Simulation summary

## chalcopyrite copper aluminium diselenide (#122), biaxial ε∥ = -2%, (100) plane
DFT-r2SCAN results
lattice parameter c: 10.82 Å
crystal density: 4.854 g/cm^3
mean nearest-neighbour (NN) spacing: 2.396 Å
min. Cu–1NN distance: 2.408 Å
longest Cu–neighbour distance in the first coordination sphere: 2.408 Å
strain perpendicular to the (100) plane: 2.384 %
experiment: unstrained CuAlSe2 (chalcopyrite, I-42d): a = 5.617, c = 10.92 Å (298 K), density = 4.7 g/cm³

## Nb4S3Se5 (P3m1), -2.4% uniaxial strain along [1-100]
r²SCAN+D3(BJ) results
remark: doubtful: two programs disagree under rVV10
lattice parameter c: 25.38 Å

## Mg3ZnO4 (P4/mmm), -3% uniaxial strain along [100]
DFT-r2SCAN results
lattice parameter c: 8.515 Å
crystal density: 4.554 g/cm^3
mean nearest-neighbour (NN) spacing: 2.082 Å
min. O–1NN distance: 2.082 Å
longest O–neighbour distance in the first coordination sphere: 2.158 Å
mean ε_trans: 0.667 %

## InNaLi2Cl6 (#146), biaxial ε∥ = -0.8%, (10-10) plane
DFT-HSE06 results
lattice parameter c: 17.94 Å
crystal density: 2.729 g/cm^3
mean nearest-neighbour (NN) spacing: 2.516 Å
min. Na–1NN distance: 2.707 Å
longest Na–neighbour distance in the first coordination sphere: 2.894 Å
strain perpendicular to the (10-10) plane: 0.663 %